Calculated properties

Q: What does transition-state theory on r2SCAN+rVV10 give for the reaction Ru(chd)(CO)3 → Ru(chd)(CO)3* (between the inhibitors; Ru(chd)(CO)3 = tricarbonyl(1,3-cyclohexadiene)ruthenium) at a full inhibitor layer of bis(dimethylamino)dimethylsilane (bound by SiMe2(NMe2)2 → SiC6H17N2* + ½ H2; 1.9 per nm²) on pristine Ru(0001) (A = 1.57 nm², P = 10 Pa) (remark: not checked against measurements; from a constrained structure, not a true saddle; the inhibitors move aside, over an unknown barrier; the top may be a constrained point on the way into the layer; with estimated vibrations)?
A: The log10 of the net turnover frequency in s⁻¹ at 150 °C, neglecting competing reactions is -7.9, the log10 of the net turnover frequency in s⁻¹ at 250 °C, neglecting competing reactions is -6.8 and the log10 of the net turnover frequency in s⁻¹ at 350 °C, neglecting competing reactions is -6.0.

Q: What does transition-state theory on HSE06-D3(BJ)//r2SCAN+rVV10 give for the reaction O-H* + Hf(NMe2)4 → O-Hf(NMe2)3* + HNMe2 (Hf(NMe2)4 = tetrakis(dimethylamido)hafnium) at a full inhibitor layer of 3-hexyne (bound by hexyne + H* → C6H11*; 2.8 per nm²) on Cu2O(100) with 5.6×10¹⁴ cm⁻² bridging OH (copper native oxide model) (A = 1.43 nm², P = 10 Pa) (remark: not checked against measurements; with estimated vibrations)?
A: The log10 of the net turnover frequency in s⁻¹ at 150 °C, neglecting competing reactions is -25.1, the log10 of the net turnover frequency in s⁻¹ at 250 °C, neglecting competing reactions is -21.3 and the log10 of the net turnover frequency in s⁻¹ at 350 °C, neglecting competing reactions is -18.7.

Q: What does transition-state theory on rev-vdW-DF2//r2SCAN+rVV10 give for the reaction [C4H9S]* + HfCl4 → Cl* + [C4H9S]HfCl3 at a full inhibitor layer of butanethiol (bound by BuSH + OH* → C4H9S* + H2O; 3.3 per nm²) on amorphous HfO2 surface with an OH density of 6.7 nm⁻² (A = 1.19 nm², P = 10 Pa) (remark: not checked against measurements; from a constrained structure, not a true saddle; one patch of a glass that a learned potential made; the products lie above the transition state; with estimated vibrations)?
A: The log10 of the net turnover frequency in s⁻¹ at 150 °C, neglecting competing reactions is 0.3, the log10 of the net turnover frequency in s⁻¹ at 250 °C, neglecting competing reactions is 0.5 and the log10 of the net turnover frequency in s⁻¹ at 350 °C, neglecting competing reactions is 0.2.

Q: What does transition-state theory on HSE06-D3(BJ)//r2SCAN+rVV10 give for the reaction GeH4 → GeH3* + H* (with the H going to the surface's O, opening one of the surface's Si-O bonds) on amorphous SiO2 surface with an OH density of 4.1 nm⁻² (A = 1.45 nm², P = 10 Pa) (remark: r2SCAN+rVV10 missed its lab check on sticking probabilities; one patch of a glass that a learned potential made; the product can fall back, so it assumes a further step that takes 1 s; the reference surface relaxed to a lower form; the slab has a lower form; with estimated vibrations)?
A: The log10 of the net turnover frequency in s⁻¹ at 150 °C, neglecting competing reactions is -22.2, the log10 of the net turnover frequency in s⁻¹ at 250 °C, neglecting competing reactions is -17.7, the log10 of the net turnover frequency in s⁻¹ at 350 °C, neglecting competing reactions is -15.4 and the log10 of the net turnover frequency in s⁻¹ at 450 °C, neglecting competing reactions is -15.0.

Task: estimate the transition-state theory on r2SCAN+rVV10 result for the reaction [CH3O3S]* + HfCl4 → Cl* + [CH3O3S]HfCl3 at a full inhibitor layer of methanesulfonic acid (bound by MeSO3H + NH2* → CH3SO3* + NH3; 3.4 per nm²) on amorphous Si3N4, surface groups: 4.3 NH2/nm² + 4.3 NH/nm² (A = 1.16 nm², P = 10 Pa) (remark: not checked against measurements; from a constrained structure, not a true saddle; its edge-sharing tetrahedra may be unusually reactive; one patch of a glass that a learned potential made; the slab has a lower form; with estimated vibrations).
Answer: log10 of the net turnover frequency in s⁻¹ at 150 °C, neglecting competing reactions -10.8, log10 of the net turnover frequency in s⁻¹ at 250 °C, neglecting competing reactions -6.5 and log10 of the net turnover frequency in s⁻¹ at 350 °C, neglecting competing reactions -5.2

Task: estimate the transition-state theory on rev-vdW-DF2//r2SCAN+rVV10 result for the reaction [C2H5S]* + MoO2Cl2 → Cl* + [C2H5S]MoO2Cl* at a full inhibitor layer of ethanethiol (bound by EtSH → C2H5S* + ½ H2; 5.9 per nm²) on pristine Mo(110) (A = 1.54 nm², P = 10 Pa) (remark: not checked against measurements; from a constrained structure, not a true saddle; its electronic state is in doubt; the adsorbed precursor is ionized, so this holds only at about one per cell; the product can fall back, so it assumes a further step that takes 1 s; the top may be a constrained point on the way into the layer; with estimated vibrations).
Answer: log10 of the net turnover frequency in s⁻¹ at 250 °C, neglecting competing reactions -6.0, log10 of the net turnover frequency in s⁻¹ at 400 °C, neglecting competing reactions -6.4 and log10 of the net turnover frequency in s⁻¹ at 550 °C, neglecting competing reactions -7.8

Task: estimate the transition-state theory on HSE06-D3(BJ)//r2SCAN+rVV10 result for the reaction O-H* + MoO2Br2 → O-MoO2Br* + HBr at a full inhibitor layer of aniline (bound by aniline + OH* → C6H6N* + H2O; 4.5 per nm²), less one molecule per cell, on amorphous Al2O3 with 7.2 OH per nm² (1.11 nm² cell, gas at 10 Pa) (remark: not checked against measurements; from a constrained structure, not a true saddle; one patch of a glass that a learned potential made; the products lie above the transition state; the slab has a lower form; with estimated vibrations).
Answer: log10 of the net turnover frequency in s⁻¹ at 250 °C, neglecting competing reactions -3.9, log10 of the net turnover frequency in s⁻¹ at 400 °C, neglecting competing reactions -3.1 and log10 of the net turnover frequency in s⁻¹ at 550 °C, neglecting competing reactions -2.6

Task: estimate the transition-state theory on rev-vdW-DF2//r2SCAN+rVV10 result for the reaction Ru(EtCp)2 → C14H17Ru* + H* (by C-H scission; Ru(EtCp)2 = bis(ethylcyclopentadienyl)ruthenium) at a full inhibitor layer of benzotriazole (bound by benzotriazole → C6H4N3* + ½ H2; 4.7 per nm²), less one molecule per cell, on pristine Cu(111) (A = 1.48 nm², P = 10 Pa) (remark: not checked against measurements; assumes that the H is carried off; the inhibitors move aside, over an unknown barrier; with estimated vibrations).
Answer: log10 of the net turnover frequency in s⁻¹ at 150 °C, neglecting competing reactions -25.3, log10 of the net turnover frequency in s⁻¹ at 250 °C, neglecting competing reactions -20.6 and log10 of the net turnover frequency in s⁻¹ at 350 °C, neglecting competing reactions -17.3

Task: estimate the transition-state theory on HSE06-D3(BJ)//r2SCAN+rVV10 result for the reaction MoCl5 → MoCl4* + Cl* at a full inhibitor layer of acetic acid (bound by AcOH + OH* → C2H3O2* + H2O; 3.9 per nm²) on amorphous Ta2O5 with 4.7 OH per nm² (1.27 nm² cell, gas at 10 Pa) (remark: not checked against measurements; a lower path may exist; from a constrained structure, not a true saddle; one patch of a glass that a learned potential made; the product can fall back, so it assumes a further step that takes 1 s; the reference layer relaxed to a lower form; the slab has a lower form; the top may be a constrained point on the way into the layer; with estimated vibrations).
Answer: log10 of the net turnover frequency in s⁻¹ at 250 °C, neglecting competing reactions -4.6, log10 of the net turnover frequency in s⁻¹ at 400 °C, neglecting competing reactions -6.0 and log10 of the net turnover frequency in s⁻¹ at 550 °C, neglecting competing reactions -7.3

Q: What does transition-state theory on r2SCAN+rVV10 give for the reaction Mo(CO)6 → Mo(CO)5* + CO* at a full inhibitor layer of butyltrihydroxysilane (bound by Si(nBu)(OH)3 → SiC4H11O3* + ½ H2; 5.4 per nm²) on bare W(110) (1.48 nm² cell, gas at 10 Pa) (remark: not checked against measurements; a structure isn't fully relaxed; from a constrained structure, not a true saddle; the final products' energy is unknown; the inhibitors move aside, over an unknown barrier; with estimated vibrations)?
A: The log10 of the net turnover frequency in s⁻¹ at 150 °C, neglecting competing reactions is -93.1, the log10 of the net turnover frequency in s⁻¹ at 250 °C, neglecting competing reactions is -75.8 and the log10 of the net turnover frequency in s⁻¹ at 350 °C, neglecting competing reactions is -64.0.

Q: What does transition-state theory on rev-vdW-DF2//r2SCAN+rVV10 give for the reaction C2H5O* → C2H4 + O* + H* at a full inhibitor layer of ethanol (bound by EtOH + OH* → C2H5O* + H2O; 3.4 per nm²) on native oxide of tungsten, modeled as amorphous WO3 with 4.1 OH per nm² (1.46 nm² supercell) (remark: r2SCAN+rVV10 missed its lab check on layers' densities and losses; a lower path may exist; may be too low, as electrons probably enter the slab's coarsely sampled conduction band; one patch of a glass that a learned potential made; the loss may only thin the layer; with estimated vibrations)?
A: The log10 of the net turnover frequency in s⁻¹ at 150 °C, neglecting competing reactions is -4.8, the log10 of the net turnover frequency in s⁻¹ at 250 °C, neglecting competing reactions is -1.4, the log10 of the net turnover frequency in s⁻¹ at 350 °C, neglecting competing reactions is 1.0 and the log10 of the net turnover frequency in s⁻¹ at 450 °C, neglecting competing reactions is 2.7.

Task: estimate the transition-state theory on rev-vdW-DF2//r2SCAN+rVV10 result for the reaction [C4H9S]* + HfCl4 → Cl* + [C4H9S]HfCl3 at a full inhibitor layer of butanethiol (bound by BuSH + OH* → C4H9S* + H2O; 3.0 per nm²) on hydroxylated monoclinic ZrO2(-111), with 4.5 bridging OH per nm² (1.33 nm² cell, gas at 10 Pa) (remark: not checked against measurements; no saddle was found; the adsorbed product is only the whole precursor, with a bridging ligand; the products lie above the transition state; with estimated vibrations).
Answer: log10 of the net turnover frequency in s⁻¹ at 150 °C, neglecting competing reactions -14.1, log10 of the net turnover frequency in s⁻¹ at 250 °C, neglecting competing reactions -7.6 and log10 of the net turnover frequency in s⁻¹ at 350 °C, neglecting competing reactions -3.2

Q: What does transition-state theory on r2SCAN+rVV10 give for the reaction Ru(tmm)(CO)3 → Ru(tmm)(CO)2* + CO (Ru(tmm)(CO)3 = tricarbonyl(trimethylenemethane)ruthenium) at a full inhibitor layer of trimethoxy(propyl)silane (bound by Si(nPr)(OMe)3 + H* → SiC5H13O2* + CH4O; 1.8 per nm²) on TiN(111) with a full monolayer of O at the next-layer N lattice sites and 1/3 ML H bonded to O (A = 1.62 nm², P = 10 Pa) (remark: not checked against measurements; from a constrained structure, not a true saddle; the separated products may be too high; with estimated vibrations)?
A: The log10 of the net turnover frequency in s⁻¹ at 150 °C, neglecting competing reactions is -19.2, the log10 of the net turnover frequency in s⁻¹ at 250 °C, neglecting competing reactions is -15.6 and the log10 of the net turnover frequency in s⁻¹ at 350 °C, neglecting competing reactions is -13.1.